Calculated properties

According to r2SCAN, trigonal Cu8I8Ir4Te7 [P3m1] has a magnetization M of 0.0 Bohr magnetons per atom. At the r2SCAN level, rhombohedral Al6MgO16TiZn4 [R-3m] shows a magnetization M of 0.0 Bohr magnetons per atom. At the r2SCAN level, Ca3Ge3O12Tm2 garnet (remark: 4f moments left out) shows a magnetization M of 0.0 Bohr magnetons per atom. According to r²SCAN+rVV10, Cs4AsO3 [R-3m] (remark: the magnetic order is undecided) has a magnetization M of 0.1 Bohr magnetons per atom. According to r2SCAN, TiWAl2 [I4/mmm] has a magnetization M of 0.0 Bohr magnetons per atom. At the r²SCANh level, triclinic Mg6Nb5O21P [P1] shows a magnetization M of 0.0 Bohr magnetons per atom. At the r2SCAN level, Sc5Ir4Ga [Pmma] shows a magnetization M of 0.0 Bohr magnetons per atom. According to HSE06+D3, rhombohedral NaPSn [R3m] has a magnetization M of 0.0 Bohr magnetons per atom. According to r2SCAN, triclinic NbO8Sb3 [P-1] has a magnetization M of 0.0 Bohr magnetons per atom. According to r2SCAN, orthorhombic N2NdY [Pna21] (remark: 4f moments left out) has a magnetization M of 0.0 Bohr magnetons per atom. At the r²SCAN+rVV10 level, monoclinic Mg2N4SbTm [P2/c] (remark: 4f moments left out) shows a magnetization M of 0.0 Bohr magnetons per atom. According to r2SCAN, orthorhombic BiNb4Ta [Pmmn] has a magnetization M of 0.0 Bohr magnetons per atom. At the r2SCAN level, tetragonal InN6P3 [I-42d] shows a magnetization M of 0.0 Bohr magnetons per atom. At the r2SCAN level, Mn3Ni12Au [P4/mmm] shows a magnetization M of 1.2 Bohr magnetons per atom. At the r2SCAN level, TaPO5 [P-4m2] shows a magnetization M of 0.0 Bohr magnetons per atom. According to r2SCAN, trigonal Cu18Ga8In9O36Tl [P-3m1] has a magnetization M of 0.0 Bohr magnetons per atom. According to PBEsol, orthorhombic CsCuSSiTe2 [C2221] has a magnetization M of 0.0 Bohr magnetons per atom. According to r2SCAN, cubic OSr8 [Fm-3m] has a magnetization M of 0.0 Bohr magnetons per atom. According to r2SCAN, tetragonal AlFe4Si3 [P4/mmm] has a magnetization M of 0.0 Bohr magnetons per atom. According to r2SCAN, TmNb3MoS8 [P63/mmc] (remark: 4f moments left out) has a magnetization M of 0.0 Bohr magnetons per atom. At the r2SCAN level, orthorhombic Ga3Ho6Ni13 [Cmcm] (remark: 4f moments left out; the magnetic order is undecided) shows a magnetization M of 0.0 Bohr magnetons per atom. According to vdW-DF3-opt2, monoclinic MoS4Sr [C2/m] has a magnetization M of 0.0 Bohr magnetons per atom. According to LAK, orthorhombic BaCaMgP2 [Cmc21] has a magnetization M of 0.0 Bohr magnetons per atom. According to PBEsol, tetragonal CsGa2Ru4Sb2 [P4/mmm] has a magnetization M of 0.0 Bohr magnetons per atom. According to r²SCAN+rVV10, monoclinic CsHf5S24Sc9 [P2/m] has a magnetization M of 0.0 Bohr magnetons per atom. At the r2SCAN level, monoclinic AgO6UV [P21/c] shows a magnetization M of 0.0 Bohr magnetons per atom. At the r2SCAN level, tetragonal CuLiMgS4Si [I-4] shows a magnetization M of 0.0 Bohr magnetons per atom. At the r²SCAN+rVV10 level, triclinic SiC2H4F4 [P-1] shows a magnetization M of 0.0 Bohr magnetons per atom. According to r²SCAN+rVV10, cubic IRuSb [P213] has a magnetization M of 0.0 Bohr magnetons per atom. At the PBEsol level, Ti5Ta2Si2N10 [P-3m1] shows a magnetization M of 0.0 Bohr magnetons per atom. According to HSEsol, monoclinic BCuHg23Mg7S32 [Cm] has a magnetization M of 0.0 Bohr magnetons per atom. At the r²SCANh level, triclinic Ga13In2O24Rh [P-1] shows a magnetization M of 0.0 Bohr magnetons per atom.